Computed values

crystal  space group  functional  result
cubic double perovskite Ba2MgWO6  -  r2SCAN meta-GGA  m*_DOS (electrons) 3.0 mₑ; N_c at room temperature 1.3e+20 cm^-3; energy separation between the two lowest conduction bands 0.73 eV; hole effective mass 2.3 mₑ; density-of-states mass m_d* for holes 7.5 mₑ; N_V (300 K) 5.2e+20 cm^-3
monoclinic C12H14B2F8N2  P21/c, no. 14  r2SCAN+rVV10  splitting of the top two valence bands 0.00 eV